First-principles data

Crystal  Symmetry  Case  Theory  Remark  Result
4H-silicon carbide  P6<sub>3</sub>mc, No. 186  aluminum on the carbon site, on the hexagonal site of C, net spin 1 μB at charge 0 and 0 μB at charge -1, in a metastable form at charge -1  HISS  the same atoms are lower as another defect; such barriers missed their lab check, and real ones can be far lower  classical activation energy for electron capture at charge 0, from the CC diagram 0.83 eV; Marcus electron-capture barrier, q = 0 0.78 eV; hole capture barrier from Marcus theory (initial charge state -1) 1.80 eV
β-Ga2O3  C2/m  P on O's site, on the O site with 3 Ga neighbours at a mean 1.91 Å, net spin 1 μB at charge +2 and 0 μB at charge +1, in a metastable form at charge +1  DFT-HSE06  one charge is never the lowest (negative U); the host also self-traps holes; such barriers missed their lab check, and real ones can be far lower  classical hole capture barrier at charge +1 from the configuration coordinate diagram 0.26 eV; hole capture barrier from Marcus theory (initial charge state +1) 0.20 eV
monoclinic hafnia  P2<sub>1</sub>/c, No. 14  tungsten on the hafnium site paired with a hydrogen interstitial defect, net spin 1 μB at charge 0 and 2 μB at charge -1  DFT-r2SCAN  the host also self-traps holes; from an extrapolated curve; such barriers missed their lab check, and real ones can be far lower  classical hole capture barrier at charge -1 from the configuration coordinate diagram 2.07 eV; hole capture barrier from Marcus theory (initial charge state -1) 1.65 eV
HfZrO4  Pc  Mg on Hf's site next to a vacancy of O, on the O site with 2 Hf + 1 Zr neighbours at a mean 2.11 Å, net spin 0 μB at charge 0 and 1 μB at charge -1  DD-r²SCAN  from an extrapolated curve; such barriers missed their lab check, and real ones can be far lower  classical activation energy for electron capture at charge 0, from the CC diagram 0.05 eV
anatase (titanium dioxide)  -  nitrogen on the oxygen site, net spin 1 μB at charge +6 and 0 μB at charge +5, in a metastable form at charge +5  DFT-r2SCAN  it has rearranged away from the named sites; one charge is never the lowest (negative U); an unsure charge correction; such barriers missed their lab check, and real ones can be far lower  classical activation energy for electron capture at charge +6, from the CC diagram 0.00 eV
InGaZnO4  P2/m  Li on Zn's site next to interstitial F, with its cations ordered, net spin 3 μB at charge +1 and 2 μB at charge 0, in a metastable form at charge 0  DFT-HSE06  the same atoms are lower as another defect; from an extrapolated curve; such barriers missed their lab check, and real ones can be far lower  classical activation energy for electron capture at charge +1, from the CC diagram 0.33 eV; Marcus electron-capture barrier, q = +1 0.67 eV; classical hole capture barrier at charge 0 from the configuration coordinate diagram 0.11 eV; hole capture barrier from Marcus theory (initial charge state 0) 0.13 eV
wurtzite gallium nitride  P6<sub>3</sub>mc, No. 186  indium on the gallium site paired with a gallium-site vacancy, net spin 3 μB at charge 0 and 2 μB at charge -1  DD-r²SCAN  the spin is unsure; from an extrapolated curve; such barriers missed their lab check, and real ones can be far lower  classical activation energy for electron capture at charge 0, from the CC diagram 1.02 eV
wurtzite aluminum nitride  P6<sub>3</sub>mc, No. 186  zinc on the aluminum site paired with a hydrogen interstitial defect, net spin 1 μB at charge +1 and 0 μB at charge 0  DFT-HSE06  such barriers missed their lab check, and real ones can be far lower  classical hole capture barrier at charge 0 from the configuration coordinate diagram 0.09 eV